According to PBE0-D3(BJ), the gas-phase reaction YPhCl2 → YCl2 + Ph has an Y-L bond length in the reactant (L = leaving ligand, bound through C) of 2.265 Å, a total bond order to the leaving ligand (Wiberg-Mayer analysis) of 0.74, a relaxed force constant of the bond that breaks of 191 N/m, a total Bader charge of the departing ligand in the reactant complex of -0.61 e and an electronic dissociation energy to unrelaxed fragments of 351 kJ/mol.
At the PBE0-D3(BJ) level, the gas-phase reaction Y(iBu)Cl2 → YCl2 + iBu shows an Y-L bond length in the reactant (L = leaving ligand, bound through C) of 2.286 Å, a total bond order to the leaving ligand (Wiberg-Mayer analysis) of 0.77, a relaxed force constant of the bond that breaks of 168 N/m, a total Bader charge of the departing ligand in the reactant complex of -0.57 e and an electronic dissociation energy to unrelaxed fragments of 319 kJ/mol.